According to r2SCAN+rVV10, monoclinic KTlSiSe3 (C2/m, No. 12) has a V_zz(K) of 1.25 ×10²¹ V/m², a η of the EFG at K of 0.29, a magnitude of C_Q(K) of 1.83 MHz, a highest ν_NQR(K) of 0.927 MHz, a V_zz(Tl) of -9.68 ×10²¹ V/m² and a η of the EFG at Tl of 0.15.